When a neutral Sb vacancy (site 1 of 2) in Sb2SnSe5 (P1, triclinic) (32 atoms per supercell) is calculated with HSE06+D3(BJ) (remark: doubtful), the calculated widest DOS gap near the Fermi level E_F is 1.049 eV.
We ran DFT-HSE06 on In3ZnBa (I4mm, tetragonal) (remark: doubtful: it includes the strain energy of another functional's geometry) and found that its ΔH_f is -0.43 eV per atom.
When O-site Br (6-fold site) in Cu2SrO3 (Pmmn, orthorhombic) (sublattice concentration 1/24) is calculated with DFT-HSE06, the N(E) within ~0.4 eV of E_F is 0.244 states/eV per atom.
We ran DFT-PBEsol on the (110) surface of Ba4SrAu5 (P4/mmm) (11.0 Å film) and found that its work function Φ is 2.42 eV.
We ran WC on CoScP (P31m, trigonal) (remark: doubtful: the result may owe much to the strain of another method's geometry) and found that its largest atomic spin magnetic moment is 0.569 Bohr magnetons.
When Al-site Si (site 2 of 3) in aluminum sulfide (R-3, rhombohedral) (sublattice concentration 1/16) is calculated with DFT-PBEsol, the energy of substitution is 2.42 eV.
We ran DFT-HSE06 on neutral O at an interstitial site in Pt8Hf (I4/mmm, tetragonal) (27 atoms per supercell) and found that its N(E) within ~0.4 eV of E_F is 0.699 states/eV per atom.
We ran DFT-HSE06 on Sn2BaTe3 (Pmc21, orthorhombic) and found that its calculated smallest valence-to-conduction band gap at the same k-point is 0.939 eV.
We ran AM05 on MgLaCuAsP (Cm) and found that its hole conductivity effective mass (directional harmonic mean) is 0.366 m_e.
When BaRuZnP (P4/nmm) is calculated with r2SCAN+SOC (remark: doubtful: it includes the strain energy of another functional's geometry), the ΔH_f is -0.69 eV per atom.
We ran DFT-HSE06 on the neutral Zr self-interstitial in Al3CuNiPdZr3 (P-6, hexagonal) (27 atoms per supercell) and found that its N(E) within ~0.4 eV of E_F is 0.416 states/eV per atom.
We ran PET-MAD-S 1.6+D3(BJ) (machine-learned potential) on CuLaSTe (P21/c, monoclinic) and found that its bulk modulus is 67 GPa.
When Sc substituting for In in beta-InSe (P63/mmc) (1 in 16) is calculated with r2SCAN+D3(BJ), the energy of substitution is -1.38 eV.
We ran DFT-PBEsol on the (111) surface of Ag3ZnIn8 (Pm-3m) (11.3 Å film) (remark: doubtful) and found that its N(E) within ~0.2 eV of E_F is 0.429 states/eV per atom.
We ran DD-r2SCANH on a neutral Cu-on-As antisite in CuAsO4 (I-4) (24-atom cell) and found that its calculated widest DOS gap near the Fermi level E_F is 2.071 eV, its calculated energy gap between occupied and unoccupied states is 2.071 eV, its net spin magnetisation per cell is 4 Bohr magnetons and its largest atomic spin magnetic moment is 0.835 Bohr magnetons.
When W2NbSi6 (110) (I4/mmm, tetragonal) (6.8 Å thick layer) is calculated with DFT-r2SCAN, the work function Φ is 4.17 eV.
When a neutral Na vacancy in MnNaCs2H6 (P-3m1, trigonal) (supercell size: 60 atoms, reference: pure elements) is calculated with r2SCAN+rVV10, the ΔE_f is 0.97 eV.
We ran r2SCAN-L on the neutral In self-interstitial in In2Ir (Fm-3m, cubic) (iridium-rich, 24 atoms/cell) (remark: doubtful: it includes the strain energy of another functional's geometry) and found that its ΔE_f is 1.79 eV.
When P substituting for O (5-fold site) in Ca2ZrO4 (Pbam) (1 in 16) is calculated with r2SCAN+rVV10, the net spin magnetisation per cell is 1 Bohr magnetons and the largest atomic spin magnetic moment is 0.511 Bohr magnetons.
When tellurium (001) (Pm-3m, cubic) (6.5 Å thick layer) is calculated with DFT (LDA), the surface formation energy is 0.35 J m-2.
When Bi2HgSn2 (100) (P-1, triclinic) (8.8 Å thick layer) is calculated with r2SCAN-L, the work function Φ is 4.21 eV.
We ran DFT-HSE06 on LiNa3H4Se4 (P2, monoclinic) and found that its hole conductivity effective mass (directional harmonic mean) is 1.174 m_e, its Voigt–Reuss–Hill shear modulus is 3.26 GPa, its VRH Young's modulus is 9.01 GPa, its highest Gamma-point phonon wavenumber of the calculated cell is 2402 cm^-1, its Hill-averaged Poisson ratio is 0.384 and its polycrystalline P-wave velocity is 2.734 km/s.
When Ni3GeSe4 (Amm2, orthorhombic) is calculated with SOGGA11, the N(E) within ~0.4 eV of E_F is 0.837 states/eV per atom.
When AlGaBa (100) (P4/nmm, tetragonal) (4.4 Å thick layer) is calculated with rSCAN, the ionisation energy is 2.83 eV.
When the (11-20) surface of Ga3AlP2Sb2 (R3m) (6.1 Å film) is calculated with BEEF-vdW (remark: doubtful: it includes the strain energy of another functional's geometry), the surface formation energy is 0.55 J m-2.
We ran TASK on NbTaS5 (C2, monoclinic) and found that its calculated electronic band gap is 0.81 eV.
We ran DFT-HSE06 on Ni7W6 (10-11) (R-3m, rhombohedral) (8.0 Å thick layer) and found that its N(E) within ~0.2 eV of E_F is 0.616 states/eV per atom.
We ran DFT-r2SCAN on La4Ca3 (I4/mmm, tetragonal) and found that its V/N is 39.9 Å^3/atom.
When Br substituting for S in LaAuSTe (Pbcm) (1 in 8) is calculated with DFT-r2SCAN, the energy of substitution is 0.67 eV.
We ran DFT-r2SCAN on Cu3AgLa2 (Fmmm, orthorhombic) and found that its unit cell dimension a is 7.758 angstrom, its b-axis length is 8.834 angstrom and its c is 15.27 angstrom.
We ran DFT-r2SCAN on a neutral vanadium vacancy (next to 5 C and 1 N) in V2Ti4C3N3 (P4mm, tetragonal) (48 atoms per supercell) and found that its mean radial shift ⟨Δr⟩ of the defect's first neighbours (negative if inward) is 0.063 angstrom and its maximum change in position of a host atom is 0.093 angstrom.
We ran N12 on copper tungstate (P21/c, monoclinic) (remark: not the ground state) and found that its magnetic moment per atom is 0.15 μ_B/atom.